We ran transition-state theory on r2SCAN+rVV10 on the reaction SnCl2(g) + H* → SnHCl2* (insertion in a surface bond) at a surface Ge atom next to Ge on hydrogen-terminated Si(001)-2×1 surface (2.36 nm² cell) (remark: not checked against measurements) and found that its base-10 logarithm of the forward reaction rate constant (s⁻¹) from the adsorbed complex at 800 °C is 6.5 and its base-10 logarithm of the forward reaction rate constant (s⁻¹) from the adsorbed complex at 1000 °C is 7.6.
When the reaction SnCl4(g) + H* → SnCl3* + HCl(g) (exchange with a surface group; the two bonds swap partners) at a surface Si atom on H-terminated Si(111) (1.15 nm² cell) is calculated with transition-state theory on HSE06-D3(BJ)//r2SCAN+rVV10 with a ωB97M-V cluster correction (remark: not checked against measurements; other bonds change too), the base-10 logarithm of the forward reaction rate constant (s⁻¹) from the adsorbed complex at 800 °C is 3.6 and the base-10 logarithm of the forward reaction rate constant (s⁻¹) from the adsorbed complex at 1000 °C is 5.0.
When the reaction O-Hf(NEtMe)3* + HCOOH → O-Hf(NEtMe)2(O2CH)* + HNEtMe (co-reactant's ligand exchange; following O-H* + Hf(NEtMe)4 → O-Hf(NEtMe)3* + HNEtMe; the grafted Hf is bonded to one O and one OH of the surface) on alpha-cristobalite SiO2 (101) surface, single silanol coverage 4.9 /nm² (1.63 nm² cell) is calculated with transition-state theory on rev-vdW-DF2//r2SCAN+rVV10 (remark: r2SCAN+rVV10 missed its lab check on barriers; a higher saddle may lie on the way; a lower path may exist; the saddle may be that of another motion), the log10 of the surface reaction rate constant in s⁻¹, starting from the adsorbed state, at 300 °C is 8.0 and the log10 of the surface reaction rate constant in s⁻¹, starting from the adsorbed state, at 400 °C is 8.6.